DFT results

When ZrHf$_{2}$S$_{4}$Se$_{2}$ [P3m1, trigonal] is calculated with rVV10, the harmonic average of the effective mass of holes over crystal directions is 0.310 m0, the G$_{VRH}$ is 24.14 GPa, the polycrystalline Young's modulus (Hill) is 59.83 GPa, the second-order elastic constant C$_{11}$ is 127.4 GPa and the second-order elastic constant C$_{12}$ is 26.62 GPa.

We ran rVV10 on ordered GeSe$_{0.25}$S$_{0.75}$ [Pm, monoclinic] and found that its harmonic average of the effective mass of holes over crystal directions is 0.629 m0, its G$_{VRH}$ is 18.17 GPa, its polycrystalline Young's modulus (Hill) is 45.47 GPa, its max. Γ phonon freq. (computed cell) is 296.4 cm⁻¹, its mixing energy relative to GeSe and GeS in the Pnma structure is 5.282 meV per atom and its polycrystalline Poisson's ratio ν (Hill average) is 0.252.

When Pb$_{2}$K$_{2}$S$_{3}$ [C2/m, monoclinic] is calculated with DFT (r2SCAN), the harmonic average of the effective mass of holes over crystal directions is 0.548 m0.

When NbGaO$_{4}$ [F-43m, cubic] is calculated with DFT (PBEsol) (remark: doubtful), the harmonic average of the effective mass of holes over crystal directions is 3.805 m0.